First-principles data

When zirconium diffusion by exchange with a vacancy in Hf (space group P63/mmc) (substituting for Hf, as a complex with a vacant Hf site) is calculated with DFT-r2SCAN, the magnetic moment of Zr (at the transition state) is 0 μB, the relaxation volume (at the transition state) is -7.3 Å³ and the shortest Zr-Hf distance (at the transition state) is 3.11 Å.